{"compound": "Al2O3 on InGaZn4O7 (both amorphous)", "system": "Zn atom (bonded to 3 O at 2.03 to 2.10 Å and 1 C at 2.05 Å; bonded to the added C; 1.1 Å into the amorphous InGaZn4O7 from the interface) at C on O's site with added H (charge -1; 1.6 Å into the amorphous InGaZn4O7 from the interface) in a stack", "method": "r²SCAN ΔSCF on HSE06 geometries", "remark": "atoms' shifts narrowly missed their lab check; one small model of the interface", "change in the same atom's Zn 2p binding energy on introducing the defect [eV]": -0.55}
{"compound": "amorphous In-Ga-Zn oxide (In:Ga:Zn = 1:4:1)", "system": "metal with a share of the trapped electrons at an O vacancy (charge 0)", "method": "r²SCAN ΔSCF", "remark": "not checked against measurements; a learned potential made the glass; some sites include a lasting rearrangement of the glass", "Zn 2p binding energy minus its mean value in the defect-free film (averaged over 4 Zn sites) [eV]": 0.18, "Zn 2p CLS (min. of 4 Zn sites, site BE minus average Zn BE in the defect-free film) [eV]": -0.35, "Zn 2p core-level shift (CLS) from the mean Zn 2p BE of the defect-free film, maximum across the 4 sites that are Zn [eV]": 0.50, "site-to-site variation (1σ) in the Zn 2p core-level shift across the 4 sites where the atom in question is Zn [eV]": 0.40}
{"compound": "amorphous Ga-Zn-O with Ga:Zn = 1:1", "system": "Zn atom (neighbours O at 1.93, 1.95 and 2.06 Å; H at 1.61 Å; nearest metal Zn at 2.58 Å; 1.61 Å from the defect) at an O vacancy holding two H (charge 0; as two H on metals; the missing O was bonded to 2 Ga and 1 Zn; nearest metals Ga at 1.7 Å, Ga at 2.9 Å, Ga at 3.1 Å, Zn at 3.6 Å and Ga at 3.7 Å)", "method": "LAK ΔSCF on r²SCAN geometries", "remark": "not checked against measurements; a learned potential made the glass; includes a lasting rearrangement of the glass", "EB(Zn 2p) − ⟨EB(Zn 2p, defect-free film)⟩ [eV]": -0.06}
{"compound": "Al2O3 on InGaZnO4 (both amorphous)", "system": "Zn atom (bonded to 3 O at 1.84 to 1.99 Å; 4.0 Å from the defect's centre; 0.4 Å into the amorphous InGaZnO4 from the interface) at N on O's site with added H (charge +5; spin moment 1 μB; 3.7 Å into the amorphous InGaZnO4 from the interface) in a stack", "method": "r²SCAN ΔSCF on HSE06 geometries", "remark": "atoms' shifts narrowly missed their lab check; one small model of the interface; the mean of any spin-split line; includes a wider rearrangement of the stack; an unsure alignment; atoms move off their sites", "Zn 2p chemical shift from the average binding energy in the bulk-like region of the amorphous InGaZnO4 in the absence of the defect [eV]": 1.72}
{"compound": "amorphous Ga-Zn-O with Ga:Zn = 1:2", "system": "Zn atom (with a share of the trapped electrons; neighbours O at 2.02, 2.07 and 2.17 Å; nearest metal Zn at 2.40 Å; 3.74 Å from the defect) at interstitial H (charge -1; as a hydroxyl; nearest metals Ga at 2.4 Å, Ga at 2.5 Å, Zn at 2.8 Å, Ga at 2.8 Å and Zn at 3.3 Å)", "method": "HSE06 ΔSCF on r²SCAN geometries", "remark": "not checked against measurements; a learned potential made the glass; it may ionize in a larger cell; metals trap two of the electrons, and in HSE06 such forms are almost never as stable as charge +1; includes a lasting rearrangement of the glass; without the cell's charged background, about 0.2 eV higher per unit of positive charge", "EB(Zn 2p) − ⟨EB(Zn 2p, defect-free film)⟩ [eV]": -0.63}
{"compound": "amorphous In-Zn-O with In:Zn = 5:1", "system": "Zn atom (neighbours O at 1.99, 2.00 and 2.06 Å; H at 1.62 Å; nearest metal In at 3.13 Å; 1.62 Å from the defect) at an O vacancy holding one H (charge +1; as H on metal; the missing O was bonded to 2 In and 1 Zn; nearest metals Zn at 1.9 Å, In at 2.2 Å, In at 2.6 Å, Zn at 2.7 Å and In at 3.3 Å)", "method": "LAK ΔSCF on r²SCAN geometries", "remark": "not checked against measurements; a learned potential made the glass; includes a lasting rearrangement of the glass; without the cell's charged background, about 0.2 eV higher per unit of positive charge", "EB(Zn 2p) − ⟨EB(Zn 2p, defect-free film)⟩ [eV]": 0.37}
{"compound": "amorphous InGaZnO4 (cooled at 3 K/ps)", "system": "Zn atom (neighbours O at 1.91, 1.97 and 2.05 Å; H at 1.87 Å; nearest metal Zn at 3.12 Å; 1.87 Å from the defect) at an O vacancy holding one H (charge +1; as H on metal; the missing O was bonded to 2 In and 2 Zn; nearest metals Zn at 1.9 Å, In at 2.0 Å, Zn at 2.3 Å, In at 2.4 Å and Ga at 3.4 Å)", "method": "LAK ΔSCF on r²SCAN geometries", "remark": "not checked against measurements; a learned potential made the glass; without the cell's charged background, about 0.2 eV higher per unit of positive charge", "EB(Zn 2p) − ⟨EB(Zn 2p, defect-free film)⟩ [eV]": 0.34}
{"compound": "amorphous In-Ga-Zn-O (In:Ga:Zn = 2:1:1)", "system": "metal atom (of those within 4 Å) whose 1s level changes most at interstitial H (charge +1)", "method": "LAK ΔSCF on r²SCAN geometries", "remark": "not checked against measurements; a learned potential made the glass; without the cell's charged background, about 0.2 eV higher per unit of positive charge; some sites aren't minima in HSE06; some sites include a lasting rearrangement of the glass", "Zn 2p binding energy minus its mean value in the defect-free film (averaged over 7 Zn sites) [eV]": 0.24, "Zn 2p CLS (min. of 7 Zn sites, site BE minus average Zn BE in the defect-free film) [eV]": -0.05, "Zn 2p core-level shift (CLS) from the mean Zn 2p BE of the defect-free film, maximum across the 7 sites that are Zn [eV]": 0.68}
{"compound": "monoclinic Ga2O3", "system": "Zn_Ga–N_O center, charge 0, on the O site with 3 Ga at 1.84 to 1.94 Å and the Ga site with 4 O at 1.84 to 1.87 Å, atom: Zn with 3 O at 1.90 to 1.97 Å and 1 N at 2.00 Å, part of the defect", "method": "HSE06 ΔSCF on r²SCAN geometries", "remark": "such values missed their lab check, which had only other elements", "Zn 2p core-level shift with respect to Zn_Ga in the -1 charge state [eV]": 0.54}
{"compound": "amorphous In-Ga-Zn-O (In:Ga:Zn = 1:1:2)", "system": "Zn atom (with a share of the trapped electrons; neighbours O at 2.03 and 2.06 Å; H at 1.72 Å; nearest metal Zn at 2.42 Å; 1.52 Å from the defect) at an O vacancy with one H 2.4 Å away (charge -1; as H on metal; the missing O was bonded to 1 In, 1 Ga and 2 Zn; the metals nearest to the vacant site are Zn at 1.5 Å, Zn at 1.6 Å, In at 2.0 Å, Ga at 3.0 Å and Ga at 3.6 Å)", "method": "HSE06 ΔSCF on r²SCAN geometries", "remark": "not checked against measurements; a learned potential made the glass; it may ionize in a larger cell; metals trap two of the electrons, and in HSE06 such forms are almost never as stable as charge +1; includes a lasting rearrangement of the glass; without the cell's charged background, about 0.2 eV higher per unit of positive charge", "EB(Zn 2p) − ⟨EB(Zn 2p, defect-free film)⟩ [eV]": -0.03}
{"compound": "amorphous In-Zn-O with In:Zn = 1:3", "system": "Zn atom (with a share of the trapped electrons; neighbours O at 1.94, 2.08 and 2.11 Å; nearest metal Zn at 2.45 Å; 2.38 Å from the defect) at interstitial H (charge -1; as a hydroxyl; nearest metals Zn at 2.4 Å, Zn at 2.4 Å, Zn at 2.7 Å, Zn at 2.8 Å and Zn at 2.9 Å)", "method": "HSE06 ΔSCF on r²SCAN geometries", "remark": "not checked against measurements; a learned potential made the glass; it may ionize in a larger cell; metals trap two of the electrons, and in HSE06 such forms are almost never as stable as charge +1; includes a lasting rearrangement of the glass; without the cell's charged background, about 0.2 eV higher per unit of positive charge", "EB(Zn 2p) − ⟨EB(Zn 2p, defect-free film)⟩ [eV]": -0.25}
{"compound": "HfO2 on In3GaZn2O8 (both amorphous)", "system": "Zn atom (bonded to 3 O at 1.81 to 1.94 Å; 2.4 Å from the defect's centre; 1.7 Å into the amorphous In3GaZn2O8 from the interface) at an O vacancy (charge +2; 0.1 Å into the amorphous HfO2 from the interface) in a stack", "method": "HSE06 ΔSCF", "remark": "atoms' shifts narrowly missed their lab check; one small model of the interface; includes a wider rearrangement of the stack; atoms move off their sites", "Zn 2p chemical shift from the average binding energy in the bulk-like region of the amorphous In3GaZn2O8 in the absence of the defect [eV]": 1.09}
{"compound": "wurtzite AlN", "space_group": "P63mc", "system": "Y on Al's site next to Zn on Al's site, charge -1, atom: Zn with 4 N at 2.01 to 2.02 Å, part of the defect", "method": "PBEsol ΔSCF on r²SCAN geometries", "remark": "such values missed their lab check, which had only other elements", "Zn 2p core-level shift with respect to Zn_Al in the -1 charge state [eV]": 0.09}
{"compound": "amorphous In-Zn-O with In:Zn = 1:2", "system": "Zn atom (neighbours O at 1.98, 1.99, 2.17 and 2.20 Å; H at 1.67 Å; nearest metal Zn at 2.92 Å; 1.67 Å from the defect) at interstitial H (charge -1; as H on metal; nearest metals Zn at 1.7 Å, Zn at 2.0 Å, In at 2.0 Å, In at 2.8 Å and Zn at 3.3 Å)", "method": "LAK ΔSCF on r²SCAN geometries", "remark": "not checked against measurements; a learned potential made the glass; it may ionize in a larger cell; usually not the lowest form at this charge; without the cell's charged background, about 0.2 eV higher per unit of positive charge", "EB(Zn 2p) − ⟨EB(Zn 2p, defect-free film)⟩ [eV]": -0.28}
{"compound": "amorphous In-Ga-Zn oxide (In:Ga:Zn = 2:1:2)", "system": "Zn atom (neighbours O at 1.97, 1.98, 2.09 and 2.39 Å; H at 1.70 Å; nearest metal In at 3.07 Å; 1.7 Å from the defect) at interstitial H (charge -1; as H on metal; nearest metals Zn at 1.7 Å, Zn at 1.8 Å, In at 3.0 Å, Ga at 3.0 Å and In at 3.2 Å)", "method": "LAK ΔSCF on r²SCAN geometries", "remark": "not checked against measurements; a learned potential made the glass; usually not the lowest form at this charge; without the cell's charged background, about 0.2 eV higher per unit of positive charge", "EB(Zn 2p) − ⟨EB(Zn 2p, defect-free film)⟩ [eV]": -0.30}
{"compound": "amorphous Ga-Zn oxide (Ga:Zn = 5:1)", "system": "Zn atom (neighbours O at 1.93, 2.00, 2.03 and 2.07 Å; nearest metal Ga at 2.83 Å), defect-free, quenched sample 4", "method": "HSE06 ΔSCF on r²SCAN geometries", "remark": "not checked against measurements; a learned potential made the glass", "EB(Zn 2p) − ⟨EB(Zn 2p, defect-free film)⟩ [eV]": 0.13}